Calculations on MoCu (R-3m, No. 166) with HSE06 (remark: doubtful: it includes the strain energy of another functional's geometry) yield a relative energy E_rel (reference: Pmma structure) of 110.8 meV/atom.
Calculations on B2 TiPt with LDA (remark: doubtful: it includes the strain energy of another functional's geometry) yield a relative energy E_rel (reference: Pmma structure) of 178.4 meV/atom.